WC run on tetragonal NiRh2Zn3 in P4/mmm, tetragonal finished: calculated band-gap energy = 0.00 eV
DFT (r2SCAN) run on rhombohedral ZnGeN2 in R-3m, rhombohedral, at the lattice parameters of ZnSiN2 finished: average nearest-neighbor distance = 2.008 Å, average distance from the Ge site to its 6 nearest neighbors = 1.965 Å
PBEsol on HSE06 bands+SOC run on cubic TiAuAl in F-43m, cubic finished: 300 K electron mobility averaged over x, y and z = 235.8 cm² V⁻¹ s⁻¹
BEEF-vdW run on monoclinic NiWSe4 in P2/c, monoclinic finished: ΔH_f = -0.12 eV/atom
DFT (PBEsol) run on tetragonal HfTa2N in P4/nmm, tetragonal (remark: without LO-TO splitting) finished: top zone-centre optical mode = 578 1/cm
WC+SOC run on orthorhombic ZrRhPtAu in Pmmm, orthorhombic finished: average DOS within approximately ±0.2 eV of the Fermi level = 0.126 states/eV per atom
hybrid DFT (HSE06) run on tetragonal ZnSiN2 in I-42d, tetragonal, external pressure of 2.5 GPa finished: calculated band-gap energy = 4.66 eV
AFQMC run on CaF2 in Fm-3m finished: bulk modulus = 90 GPa; vs observed: bulk modulus 81 GPa (fluorite, isothermal, diamond anvil cell XRD)